DFT results

compound  space group  case  functional  remark  result  expt.
wurtzite ZnSe  P63mc  (10-10) surface, 13.8 Å film  rev-vdW-DF2  -  theoretical energy gap 1.54 eV  bulk ZnSe (wurtzite, P63mc): band gap = 2.83 eV
SiSn  Imm2  neutral Si vacancy (site 1 of 3), 30-atom cell, Si-rich  r²SCAN  doubtful  formation enthalpy 2.04 eV  -
AgHf2N3  R-3m  (11-20) surface, 4.9 Å film  GGA-PBEsol  -  surface energy σ 2.23 J/m2  -
monoclinic Al₄As₃GaSb₂  Cm, monoclinic  neutral Al vacancy (V_{Al}) (next to 2 As and 2 Sb), pure-element reservoirs, 30-atom supercell  r²SCAN  -  formation enthalpy 3.23 eV  -
lacunar spinel GaNb₄Se₈  -  neutral Nb vacancy (V_{Nb}), 26-atom supercell  GGA-PBE  -  N(E) within ~0.4 eV of EF 0.526 states/eV per atom  -
MnP-type AsCo (010) surface  -  7.0 Å thick film  r²SCAN+rVV10  -  N(E) within ~0.4 eV of EF 0.574 states/eV per atom; spin polarization near the Fermi level -32.27 %; maximum spin magnetic moment on a single atom 1.155 Bohr magnetons  -
hexagonal iron germanide (Fe₃Ge)  P6₃/mmc, hexagonal  (0001) surface, 4.0 Å thick film  DFT-LDA  -  magnetic moment 1.33 μB/atom  -
Na3Li3CdBr8  C2/m  -  r²SCAN+D3(BJ)  -  electron effective mass 0.41 m_e  -
trigonal Ge₃Si₄Sn  P3m1, trigonal  neutral Sn vacancy (V_{Sn}), 32-atom supercell  GFN1-xTB (tight binding)  -  N(E) within ~0.4 eV of EF 0.271 states/eV per atom  -
monoclinic tantalum niobium carbide (Ta₃Nb₂C₅)  Cm, monoclinic  -  PW91  doubtful: it includes the strain energy of another functional's geometry  enthalpy of formation -0.24 eV per atom  -
monoclinic GeSiTi (001) surface  C2/c, monoclinic  10.8 Å thick film  DFT-LDA  -  work function φ 4.18 eV  -
rhombohedral manganese platinum tin antimonide (Mn₂Pt₂SnSb)  R3m, rhombohedral  -  GGA-PBE  -  N(E) within ~0.4 eV of EF 0.398 states/eV per atom; spin polarization near the Fermi level 17.15 %; maximum spin magnetic moment on a single atom 3.912 Bohr magnetons  -
trigonal GaIn₂SeTe₂ (11-20) surface  P3m1, trigonal  8.4 Å thick film  GGA-PBEsol  -  N(E) within ~0.2 eV of EF 0.333 states/eV per atom  -
tetragonal Nb  I4/mmm, tetragonal  neutral vacancy (V_{Nb}), biaxially strained by +1.5% in the (001) plane, supercell of 32 atoms, pure-element chemical potentials  GGA-PBEsol  -  formation enthalpy 2.83 eV  Nb (bcc, Im-3m): vacancy formation energy = 2.6 eV (positron annihilation)
monoclinic GaIn₃Se₃Te  Cm, monoclinic  2D sheet, 2-layer slab  PBE+D3  doubtful  ionization potential (IP) 5.63 eV  -
anti-NiAs-type NNb  -  Ta dopant on a Nb site (Ta_{Nb}), substitution level 1/18  GGA-PBE  -  unit-cell parameter a 2.982 angstrom; c 5.567 angstrom; average of the 6 shortest interatomic distances from the doping site 2.200 angstrom; change in average atomic volume 0.013 %  -